Computed values

Crystal; Case; Functional; Remark; Result
antipolar Pbca HfO₂ (001) slab in vacuum (6 cation layers); indexing cell: 10.0 × 5.2 × 5.0 Å, surfaces: bare, defects per 52 Å² cell: 2 Al_Hf and 1 V_O, dopant position: outermost cation layer; LDA on r2SCAN+rVV10 geometries; not checked against measurements; "energy to dissolve Al from α-alumina, with the displaced host cations forming monoclinic HfO₂ 0.031 eV per Al; Δ(E_vac,near − E_vac,far) on doping (faces near to and far from the dopants) -0.82 eV"
β-Ga₂O₃(100) slab in vacuum (6 cation layers, bulk space group C2/m); indexing cell 12.2 × 3.0 × 5.8 Å, 2×1 surface supercell, bare faces, 1 Al-for-Ga substitution per 35 Å² cell, centrally placed dopants; r2SCAN on r2SCAN+rVV10 geometries; not checked against measurements; "solution energy (taking up corundum and giving off β-Ga2O3) 0.078 eV per Al; absolute change in vacuum-level offset upon doping 0.12 eV"
a free-standing (111) film of 6 cation layers cut from polar orthorhombic (Pca21) ZrO2; polar axis c, 1×2 cell, with 2 × (OH⁻ added on the positive face and H⁺ added on the negative face), doped with 2 Al for Zr and 1 O vacancy per 92 Å² cell, dopants in the outermost cation layer at the polarization's negative face; r2SCAN on r2SCAN+rVV10 geometries; "not checked against measurements; includes a lasting rearrangement of the host"; energy to dissolve Al from α-alumina, with the displaced host cations forming monoclinic ZrO₂ 0.536 eV per Al